formula	symmetry	system	method	remark	result
cubic SrPtGe	P2₁3	(001)-oriented surface, film thickness 6.6 Å	MS1	-	mean density of states in a window of roughly ±0.2 eV centred on E_F 0.469 states/eV per atom
AlB2-type ScZn₂	-	(112̄0)-oriented surface, film thickness 4.3 Å	DFT-r2SCAN	-	mean density of states in a window of roughly ±0.2 eV centred on E_F 1.029 states/eV per atom
monoclinic K₃Sb₂	C2/c	(110)-oriented surface, film thickness 12.9 Å	vdW-DF3-opt2	-	mean density of states in a window of roughly ±0.2 eV centred on E_F 0.743 states/eV per atom
tetragonal ScAgAs₂	P4/nmm	-	HSEsol	-	mean density of states in a window of roughly ±0.2 eV centred on E_F 0.226 states/eV per atom
tetragonal YPt₂GaGe	P4/nmm	(100)-oriented surface, film thickness 4.1 Å	HISS	-	mean density of states in a window of roughly ±0.2 eV centred on E_F 0.400 states/eV per atom
hexagonal MoAs	P6̄m2	(112̄0)-oriented surface, film thickness 5.0 Å	DFT-HSE06	-	mean density of states in a window of roughly ±0.2 eV centred on E_F 0.289 states/eV per atom
orthorhombic ScSbTe	Pnma	(010)-oriented surface, film thickness 8.1 Å	DFT-r2SCAN	-	mean density of states in a window of roughly ±0.2 eV centred on E_F 0.151 states/eV per atom
hexagonal ScCr₆Ge₆	P6/mmm	(101̄1)-oriented surface, film thickness 7.6 Å	BEEF-vdW	doubtful: the cells may be in different spin or electronic states, so their differences needn't come from the stated change	mean density of states in a window of roughly ±0.2 eV centred on E_F 0.712 states/eV per atom
tetragonal NbRu₅Si₄	P4/mmm	-	DFT-r2SCAN	doubtful	mean density of states in a window of roughly ±0.2 eV centred on E_F 0.339 states/eV per atom
ZrRh₅Al₄	-	(101) thin film, film thickness ~9 Å, plane indexed on the ordered lattice, In replacing the outermost Al atoms	HSEsol	-	mean density of states in a window of roughly ±0.2 eV centred on E_F 0.343 states/eV per atom
hexagonal Ca₃Pd₂In₃Ge	P6̄2m	(101̄0)-oriented surface, film thickness 6.6 Å	DFT-r2SCAN	doubtful	mean density of states in a window of roughly ±0.2 eV centred on E_F 0.489 states/eV per atom
AuAgCuIn	P3m1	(11-20) surface, 8.9 Å film	r²SCAN+SOC	doubtful	mean density of states in a window of roughly ±0.2 eV centred on E_F 0.363 states/eV per atom
tetragonal BaPdSn₃	I4mm	(100)-oriented surface, film thickness 7.3 Å	DFT-PBEsol	-	mean density of states in a window of roughly ±0.2 eV centred on E_F 0.509 states/eV per atom
monoclinic ordered GaAs₀.₅Sb₀.₅	P2₁	-	BEEF-vdW	-	mean density of states in a window of roughly ±0.2 eV centred on E_F 0.392 states/eV per atom
rhombohedral GeSb₂Se₂Te₂	R3̄m	(101̄1)-oriented surface, film thickness 7.1 Å	DFT-r2SCAN	-	mean density of states in a window of roughly ±0.2 eV centred on E_F 0.365 states/eV per atom
CaScSe2	R-3m	(10-10) surface, 6.8 Å film	DFT-HSE06	-	mean density of states in a window of roughly ±0.2 eV centred on E_F 0.431 states/eV per atom
orthorhombic Au₂Al	Cmc2₁	(110)-oriented surface, film thickness 9.6 Å	GAM	-	mean density of states in a window of roughly ±0.2 eV centred on E_F 0.279 states/eV per atom
hexagonal Co₄PdNi	P6̄m2	(112̄0)-oriented surface, film thickness 3.8 Å	BEEF-vdW	-	mean density of states in a window of roughly ±0.2 eV centred on E_F 1.284 states/eV per atom; spin polarization near the Fermi level -71.25 %; largest on-site spin moment 1.938 μB
RuZn₂Si	-	(101̄0) thin film, film thickness ~10 Å, plane indexed on the ordered lattice, Co replacing the outermost Ru atoms	DFT-r2SCAN	doubtful	mean density of states in a window of roughly ±0.2 eV centred on E_F 0.396 states/eV per atom
MoNi2Zn	-	(110) film, about 7 Å thick	DFT-r2SCAN	-	mean density of states in a window of roughly ±0.2 eV centred on E_F 0.659 states/eV per atom
Sr₄Mg₃Zn₂	-	(110) thin film, slab thickness of about 8 Å, surface indexed in the ordered cell	DFT-r2SCAN	-	mean density of states in a window of roughly ±0.2 eV centred on E_F 0.922 states/eV per atom
monoclinic RbO₂	C2/c	(010)-oriented surface, film thickness 6.8 Å	TASK	-	mean density of states in a window of roughly ±0.2 eV centred on E_F 1.367 states/eV per atom
tetragonal MnNi₂	I4₁/amd	(001)-oriented surface, film thickness 16.2 Å	DFT-HSE06	-	mean density of states in a window of roughly ±0.2 eV centred on E_F 0.236 states/eV per atom; spin polarization near the Fermi level -9.21 %; largest on-site spin moment 4.137 μB
tetragonal Rh₃In	I4/mmm	(100)-oriented surface, film thickness 3.9 Å	DFT-r2SCAN	-	mean density of states in a window of roughly ±0.2 eV centred on E_F 1.393 states/eV per atom